First-principles data

sapphire (Al2O3), Ge-for-Al substitution neighboring an Al vacancy (Ge_Al–V_Al), charge -1, spin 1/2, about C1 symmetry, nucleus: O with 3 Al at 1.77 to 1.84 Å, 2.7 Å from the atom with the most spin / HSE06 / ¹⁷O HFC principal value A_ii (lowest in magnitude): 0.00 MHz / intermediate-magnitude principal value of the ¹⁷O hyperfine tensor: 0.04 MHz / ¹⁷O A-tensor eigenvalue of largest magnitude: -14.0 MHz / core-polarization contribution to the ¹⁷O isotropic hyperfine coupling constant: 3.55 MHz
hydrogen-covered silicon (001)-2×1 surface with its in-plane lattice parameter changed by +3.0%, reaction H* + H* → H2(g) (recombinative desorption) at neighbouring atoms of two dimers in one row (Si-H and Si-H), 2.51 nm² slab cell / HSE06-D3(BJ)//r2SCAN+rVV10 (remark: r2SCAN+rVV10 missed its lab check on barriers) / forward activation energy: 2.34 eV / energy barrier of the reverse surface reaction, from adsorbed products: 0.13 eV / energetic span of the reaction path, desorption included (largest rise from any state to a later one): 2.34 eV
a single Ti adatom at a close-packed step of Mo(110) / transition-state theory on RPBE with r2SCAN+rVV10's prefactor (remark: the same calculation in r2SCAN+rVV10 missed its lab check on barriers; the prefactor is assumed, and may be tenfold off) / per-path rate constant for interlayer exchange down the step at 25 °C: 0.050 s⁻¹ / per-path rate constant for interlayer exchange down the step at 100 °C: 30 s⁻¹ / per-path rate constant for interlayer exchange down the step at 250 °C: 43000 s⁻¹ / per-path rate constant for interlayer exchange down the step at 400 °C: 2.4e+06 s⁻¹
am-InGaZnO4, O atom (neighbours Ga at 1.87 Å (which has 5 O), Zn at 1.92 Å (4 O), Zn at 1.96 Å (4 O); 2.66 Å from the defect) at an O vacancy holding two H (charge +1; as two H on metals; the missing O was bonded to 1 Ga and 2 Zn; nearest metals Zn at 1.7 Å, Zn at 2.6 Å, Ga at 3.5 Å, Zn at 3.5 Å and Zn at 3.5 Å) / LAK on r2SCAN geometries (remark: a learned potential made the glass; this form is never the stable one in HSE06) / ¹⁷O a_iso: -35.9 MHz / principal ¹⁷O HFCC (smallest in magnitude): -23.1 MHz / intermediate-magnitude principal value of the ¹⁷O hyperfine tensor: -23.5 MHz / principal ¹⁷O HFCC (largest in magnitude): -61.1 MHz